Al2NP (space group C222), S_P, at a (110) biaxial strain of +0.8% (ordered structure's axes), site fraction 1/8 by r2SCAN -> substitution energy -1.24 eV
ordered TaSe1.5Te0.5 (space group P3m1), As_Se (site 2 of 6), sublattice concentration 1/18 by LDA (remark: doubtful: it includes the strain energy of another functional's geometry) -> substitution energy 0.94 eV
rock-salt HfC, O_C, sublattice concentration 1/16 by PBE -> substitution energy -4.17 eV
C14 Laves phase MgZn2, Au_Mg, sublattice concentration 1/12 by PBE (remark: doubtful: it includes the strain energy of another functional's geometry) -> substitution energy -0.21 eV
TiSn3S8 (space group R-3m), Nb_Sn, sublattice concentration 1/12 by PBE (remark: doubtful) -> substitution energy -1.97 eV
Zn3Al2SnO8 (space group Cm), Pb substituting for Al (site 2 of 2), 1 in 4 by r2SCAN+SOC (remark: doubtful: it includes the strain energy of another functional's geometry) -> substitution energy 7.72 eV
CoNi2S4 (space group I4_1/amd), Fe_Co, sublattice concentration 1/4 by PET-OMat-S (machine-learned potential) -> substitution energy 0.03 eV
layered hexagonal ScN, O_N, sublattice concentration 1/16 by r2SCAN -> substitution energy -2.63 eV
Sn5Ge (space group P1), Al_Sn (site 8 of 10), sublattice concentration 1/20 by PBE (remark: doubtful: it includes the strain energy of another functional's geometry) -> substitution energy 0.29 eV
rock-salt InN, Sb_In, sublattice concentration 1/16 by PET-MAD-S 1.6 (machine-learned potential) -> substitution energy 0.97 eV
B2 ZrRu (space group Pm-3m), W substituting for Zr, 1 in 16 by BLYP (remark: doubtful: it includes the strain energy of another functional's geometry) -> substitution energy 2.22 eV
Sc3InN4 (space group R-3m), O substituting for N (next to 3 In and 3 Sc), 1 in 16 by PBEsol -> substitution energy -2.87 eV
LuVS4 (space group I4_1/amd), Hf_V, sublattice concentration 1/6 by PBE (remark: doubtful: it includes the strain energy of another functional's geometry) -> substitution energy -0.36 eV
diamond-cubic Ge (space group Fd-3m), Si_Ge, sublattice concentration 1/32 by LDA -> substitution energy 0.05 eV
ZnSiPAs (space group R3m), Li_Zn, sublattice concentration 1/7 by PET-OMat-S (machine-learned potential) (remark: doubtful: it includes the strain energy of another functional's geometry) -> substitution energy -0.19 eV
La2PbS4 (space group I-42d), Au_Pb, sublattice concentration 1/4 by PET-OMAD-S+D3(BJ) (machine-learned potential) -> substitution energy 1.91 eV